| Crystal | Space group | Case | Functional | Remark | Static relative permittivity | lab value |
|---|---|---|---|---|---|---|
| CaSrNBr | R-3m | - | r²SCAN | - | 13 | - |
| InKMg2S4 | I-42m | using the Mg2AgInS4 cell parameters | r2SCAN+D4 | - | 6 | - |
| SnCa2S3 | P-3m1 | - | GGA-PBEsol | - | 27 | - |
| ordered Cd0.25Zn0.75Te | P-4m2 | -1.6% (001) biaxial strain | r²SCAN | - | 11 | - |
| Ag2CsCl2I | P21/m | - | r²SCAN | - | 7 | - |
| Mg3V2O8 | Cmce | +1% biaxial strain in the (001) plane, other dimensions held | GGA-PBEsol | - | 10 | unstrained Mg3V2O8 (Cmce): static permittivity = 9.4 (ceramic, microwave frequency) |
| BaInSb | Cmc21 | - | r²SCAN | doubtful | 17 | - |
| CdPbO2 | Pnma | at a pressure of 8 GPa | GGA-PBEsol | - | 29 | - |